{"compound": "Sr2NiCuP2", "space_group": "P-6m2, hexagonal", "method": "GAM", "heat of formation [eV per atom]": -0.44}
{"compound": "Al2BAs3", "space_group": "P3m1, trigonal", "system": "ε_biax = +3% in the (0001) plane, all other strains zero", "method": "TASK", "computed band-gap energy [eV]": 0.74}
{"compound": "Be2Nb", "space_group": "P6/mmm, hexagonal", "method": "PET-MAD-S 1.6 (machine-learned potential)", "lowest optical phonon frequency at Γ (imaginary shown as negative) [cm-1]": 436.2}
{"compound": "K2LiIrCl6", "space_group": "I4/m, tetragonal", "method": "DFT-PBEsol", "lowest optical phonon frequency at Γ (imaginary shown as negative) [cm-1]": -66.56, "orientationally averaged electronic relative permittivity εr,∞": 3.647, "directionally averaged long-wavelength refractive index": 1.910}
{"compound": "K2BaTa2O7", "space_group": "I4/mmm, tetragonal", "system": "P = 16 GPa", "method": "DFT-HSE06", "relative volume variation [%]": -10.45}
{"compound": "Ti2V3CN4", "space_group": "P-6m2, hexagonal", "method": "DFT-r2SCAN", "magnetization M [μB per atom]": 0.12}
{"compound": "Pd2RhAl", "space_group": "P4/mmm", "method": "r2SCAN-L", "heat of formation [eV per atom]": -0.47}
{"compound": "Pb4Sb2O", "space_group": "I4/mmm, tetragonal", "method": "DFT-PBEsol", "second-order elastic constant C44 [GPa]": 10.20, "Poisson's ratio (Hill)": 0.336, "longitudinal wave velocity of the polycrystalline aggregate [km s⁻¹]": 2.973, "polycrystalline transverse sound velocity [km s⁻¹]": 1.476, "elastic Debye temperature θD [K]": 163.2}
{"compound": "TePI", "space_group": "P3m1, trigonal", "method": "DFT (LDA)", "cell volume per atom [Å³/atom]": 28.4}
{"compound": "Al2BP3", "space_group": "P3m1", "system": "+1% uniaxial strain along [0001]", "method": "DFT-PBEsol", "remark": "without LO-TO splitting", "top zone-centre optical mode [cm-1]": 694}
{"compound": "KTaO3", "space_group": "Pm-3m", "system": "+1% uniaxial strain along [110]", "method": "DFT-r2SCAN", "lowest optical phonon frequency at Γ (imaginary shown as negative) [cm-1]": -55.47}
{"compound": "Pt6CuSb", "space_group": "Fm-3m, cubic", "method": "PET-OMat-S (machine-learned potential)", "remark": "without LO-TO splitting", "top zone-centre optical mode [cm-1]": 184}
{"compound": "YCo2GeAs", "space_group": "Fmm2, orthorhombic", "method": "OFR2", "density of states N(E) averaged over approximately EF ± 0.4 eV [states/eV per atom]": 0.558, "near-EF spin polarization [%]": 13.85, "largest local spin magnetic moment μ_spin [Bohr magnetons]": 0.695}
{"compound": "RuWO5", "space_group": "Amm2, orthorhombic", "method": "DFT-r2SCAN", "lowest optical phonon frequency at Γ (imaginary shown as negative) [cm-1]": 70.69}
{"compound": "ScTlSSe", "space_group": "P-6m2, hexagonal", "method": "MS-PBEl", "cell volume per atom [Å³/atom]": 25.2}
{"compound": "TaCrC", "space_group": "P3m1, trigonal", "method": "PBEsol+DMFT", "largest persistent d-electron local moment in the paramagnet [Bohr magnetons]": 0.223, "max. d-shell μ_inst [Bohr magnetons]": 1.940, "m*/m_band": 1.229}
{"compound": "LiNbOsSi", "space_group": "F-43m, cubic", "method": "DFT (LDA)", "lowest optical phonon frequency at Γ (imaginary shown as negative) [cm-1]": 216.3}
{"compound": "Sc4HfZrIn2", "space_group": "I4/mmm, tetragonal", "method": "MACE-MPA-0 (machine-learned potential)", "heat of formation [eV per atom]": -0.23}
{"compound": "Cd4ZnS4Se", "space_group": "R3m, rhombohedral", "system": "under biaxial strain of +3.6% in the (0001) plane", "method": "PBEsol+U", "computed band-gap energy [eV]": 0.83}
{"compound": "Cs2HgSiSe4", "space_group": "I-42m, tetragonal", "method": "DFT-r2SCAN", "remark": "without LO-TO splitting", "top zone-centre optical mode [cm-1]": 397}
{"compound": "Cs2NaIrCl6", "space_group": "Fm-3m", "system": "+0.8% uniaxial strain along [110]", "method": "DFT-r2SCAN", "remark": "without LO-TO splitting", "top zone-centre optical mode [cm-1]": 326}
{"compound": "SrSc2Te4", "space_group": "P2/m, monoclinic", "method": "r2SCANh", "computed band-gap energy [eV]": 1.07}
{"compound": "MoIn2SbO8", "space_group": "Cmmm, orthorhombic", "method": "DFT-r2SCAN", "remark": "not the ground state", "heat of formation [eV per atom]": -1.84}
{"compound": "Sr3MgN", "space_group": "Pm-3m, cubic", "method": "HSE12+SOC", "cell volume per atom [Å³/atom]": 30.7}